rev-vdW-DF2 gives HNMe2 adsorbed on Ru(0001), with a full layer of H in fcc hollows (coverage 0.99 per nm², intact) (remark: not checked against measurements) an adsorption energy E_ads (negative = exothermic) of -0.58 eV.
HSE06 on r2SCAN geometries gives an O atom (neighbours Ga at 1.81 Å (which has 4 O), Ga at 1.89 Å (6 O), In at 2.03 Å (5 O); 2.52 Å from the defect) at an O vacancy (charge 0; the missing O was bonded to 2 In and 2 Ga; nearest metals Ga at 1.8 Å, In at 1.8 Å, Ga at 2.2 Å, In at 2.8 Å and Ga at 3.5 Å) in amorphous In-Ga oxide (In:Ga = 1:2) (remark: such values missed their lab check; a learned potential made the glass; includes a lasting rearrangement of the glass) a C_Q (e²qQ/h) of ¹⁷O of 5.52 MHz and an electric field gradient asymmetry parameter of 0.11.
r2SCAN meta-GGA predicts that a Ga atom (bonded to 4 O; 3.06 Å from the defect) at an O vacancy holding one H (charge +1; as H on metal; the missing O was bonded to 3 Ga; nearest metals Ga at 1.7 Å, Ga at 1.9 Å, Ga at 2.5 Å, Ga at 3.1 Å and Ga at 3.5 Å) in Ga2O3 in the amorphous state (remark: such values missed their lab check; a learned potential made the glass) has a nuclear quadrupole coupling constant C_Q of ⁷¹Ga of 27.4 MHz and an electric field gradient asymmetry parameter of 0.53.
LDA on r2SCAN+rVV10 geometries gives a freestanding ZrO2 membrane with (010) faces and 6 cation layers, derived from the monoclinic P21/c polymorph (with 1 × (O replaced by NH) on each face per 27 Å² cell) (remark: not checked against measurements) a surface energy per unit area (mean of both faces, relative to the crystal and free NH3 and H2O at 0 K) of 2.24 J m-2, an energy with respect to the bulk monoclinic (P21/c) phase and isolated NH3 and H2O molecules at 0 K of 623.9 meV per cation and an E_sub per O replaced by NH (referenced to the clean slab, NH3 consumed, H2O formed, negative if favored) of 1.100 eV.
r2SCAN meta-GGA gives an interstitial F atom in monoclinic HfO2 (space group P2_1/c, #14) (net spin 1 μB at charge 0 and 0 μB at charge -1, in a metastable form at charge -1) (remark: such values missed their lab check) an effective vibrational quantum ħΩ at charge 0 along the generalized coordinate Q between charge states 0 and -1 of 25 meV, an E(q = -1, R_eq of q = 0) − E(q = -1, R_eq of q = -1) of 1.70 eV, a HR factor, q = -1, starting at the q = 0 geometry of 53, an effective vibrational quantum ħΩ at charge -1 along the generalized coordinate Q between charge states 0 and -1 of 28 meV and a 0 K emission peak width (FWHM) for capture of a CBM electron by the 0 charge state of 0.61 eV.
DFT (PBEsol) predicts that Be-doped monoclinic HfO2 (P21/c) with Be on 9.38% of cation sites and charge-compensating vacancies on 4.69% of O sites (stress-free, one quasi-random Hf29Be3O61 cell) (remark: not checked against measurements; the polar phase is strongly distorted; a more distorted form of the stress-free polar phase is lower) has a relative energy with respect to the ferroelectric Pca2_1 phase of -66.4 meV per formula unit.
DFT-LDA gives cation-codoped polar orthorhombic Hf0.5Zr0.5O2 containing Sc (12.5% of cation sites) and Nb (12.5% of cation sites) (stress-free, one quasi-random Hf12Zr12Sc4Nb4O64 cell, uniform polarization reversal through the tetragonal structure) (remark: not checked against measurements) a reaction energy of polarization switching, E_final − E_initial, without dopant rearrangement of -1.7 meV per formula unit and a ferroelectric polarization P_s along c, half of the total reversal 2P_s of 58.2 μC cm⁻².
r2SCAN+rVV10 on rescaled r2SCAN geometries predicts that B trapped at a vacancy of Ti in TiN (space group Fm-3m) (B next to 3 N) (remark: not checked against measurements) has a ZPE-uncorrected E_bind(B_i–vacancy) with attraction taken as positive of 4.05 eV and a B–vacancy binding energy (relative to interstitial B, positive for attraction, with r2SCAN ZPE correction) of 4.06 eV.